Calculated properties

| formula | symmetry | case | method | result |
|---|---|---|---|---|
| tetragonal lead zirconium oxide | P4mm, No. 99 | - | PBEsol | calculated band gap 2.2 eV |
| CSi3 | P3m1 | at 1.5 GPa | r2SCAN | volume 15 Å³ per atom |